BiInSn, (100)-oriented slab, ≈9 Å thick, In → Au substitution at the outermost In sites by GAM => work function 4.04 eV
C₃Hf₂V(110) surface (No. 139), 4.5 Å thin film by HSE06 => work function 3.12 eV
Ru3Ir2NiAl2, (110) film, about 8 Å thick (on the ordered crystal's own axes) by HSE03 => work function 5.07 eV
NTiV₂(100) surface (No. 129), 6.0 Å thin film by r²SCAN+D3(BJ)-ATM => work function 3.57 eV
HfPd2In (P4/mmm), (110) surface, 7.1 Å film by r²SCAN => work function 4.33 eV
Ru₂Si₂U(100) surface (No. 139), 4.1 Å thin film by PBEsol+SOC (remark: not the ground state) => work function 4.65 eV
MgPd5Ag4 (P4/mmm), (101) surface, 12.3 Å film by r²SCAN+rVV10 (remark: doubtful) => work function 4.49 eV
Sr2P (Fd-3m), (001) surface, 9.3 Å film by r²SCAN => work function 2.66 eV
BaCuSn (C2/m), (110) surface, 16.6 Å film by LDA => work function 2.84 eV
Ni₃Ta₂(110) surface (No. 129), 4.4 Å thin film by r²SCAN => work function 4.60 eV
In₃Mg₂Y(100) surface (No. 65), 4.5 Å thin film by MS0 => work function 3.60 eV
Mo₂Ta₃(110) surface (No. 139), 4.5 Å thin film by r²SCAN => work function 4.60 eV
MgNSc₂(101̄0) surface (No. 194), 13.9 Å thin film by HSE06 => work function 3.16 eV
Bi₂CaNbO₈(010) surface (No. 65), 10.7 Å thin film by r²SCAN => work function 6.06 eV
Cu₂LaNi(110) surface (No. 2), 12.1 Å thin film by r²SCAN => work function 3.04 eV
Al₂In₄Sr₃(010) surface (No. 12), 4.9 Å thin film by vdW-DF => work function 2.20 eV